DFT results

compound; space group; case; theory; electronic DOS in a window of about ±0.4 eV centered on the Fermi energy [states/eV per atom]; spin polarisation near the Fermi level [%]; net spin magnetisation per cell [μ_B]; largest local spin magnetic moment μ_spin [μ_B]
HfCo2Al5; I4/mmm, tetragonal; Mn replacing Co, 1 in 8; DFT-PBEsol; 0.488; -11.76; 2.885; 2.212